Simulation summary

| compound | symmetry | theory | result |
|---|---|---|---|
| C20H20I3N4O2Re | P-1 | HSE06 | calculated least direct gap 2.74 eV; calculated band gap with spin-orbit coupling 2.71 eV; calculated least direct gap with spin-orbit coupling 2.77 eV |
| lithium barium telluride LiBaTe2 | P4/nmm | r2SCAN+rVV10 | wavelength (dip in reflectance) 530 nm; reflectance (dip in reflectance) 10 % |
| strontium bismuth iron oxide SrBiFeO4 | P2_1/m | r2SCAN+U | density 5.84 g/cm³ |
| Na2CuAlP2 | Ibam | r2SCAN shifted to the HSE06 gap | refractive index at 589 nm (along a) 3.15; refractive index at 589 nm (along b) 3.00; refractive index at 589 nm (along c) 3.34 |
| AgMgInSe3 | Cm | r2SCAN+SOC | valence spin splitting 0.00 meV; conduction spin splitting 0.00 meV; conduction spin splitting coefficient α 0.14 eV Å |
| C4H14CoN2O6P2 | C2/c | r2SCAN+rVV10 | quadrupole coupling size (Co) 12.9 MHz; highest NQR line (Co) 2.70 MHz; field gradient Vzz (P) 0.49 ×10²¹ V/m²; field gradient's asymmetry (P) 0.87 |
| radium americium sulfide Ra2AmS6 | P4_2/nmc | r2SCAN+rVV10 | field gradient Vzz (Ra) 14.2 ×10²¹ V/m²; field gradient's asymmetry (Ra) 0.06 |
| Y2Pt3Ga9 intermetallic | C2/c | r2SCAN | volume 17.1 Å³ per atom |
| strontium iridium oxide SrIrO3 | C2/c | r2SCAN | states at the Fermi level per eV per atom of its element (Sr 4d) 0.039; states at the Fermi level per eV per atom of its element (Ir 5d) 1.09; states at the Fermi level per eV per atom of its element (O 2p) 0.22 |
| Na2Cu3(SeO3)4·4H2O | P21/c | HSE06 | calculated band gap 4.09 eV |
| copper rhodium fluoride Cu3RhF9 | Cc | r2SCAN+U | other spins edge below the valence band top 0.03 eV; other spins edge above the conduction band bottom 0.10 eV |
| TaRh2Pt3 intermetallic | Fddd | r2SCAN | volume 15.0 Å³ per atom |
| strontium iron plutonium nitride SrFePu2N4 | Cmcm | r2SCAN | magnetic moment 0.00 μB per atom |
| Sb16 Se3 | R-3m | r2SCAN+rVV10 | mean Bader charge (Sb) 0.13 e; mean Bader charge (Se) -0.68 e |
| calcium cerium copper selenide CaCeCuSe3 | Cmcm | r2SCAN+rVV10 | mean Bader basin volume (Ca) 14.6 Å³; mean Bader basin volume (Ce) 20.4 Å³; mean Bader basin volume (Cu) 14.7 Å³; mean Bader basin volume (Se) 32.2 Å³ |
| MgPH | C2 | r2SCAN shifted to the HSE06 gap | onset of direct absorption at 1 per μm 3.32 eV; calculated onset above band gap 0.47 eV; onset of direct absorption at 10 per μm 3.76 eV; direct absorption at 589 nm 0.00 per μm; efficiency of an ideal solar cell 0.5 μm thick by direct absorption 1.8 % |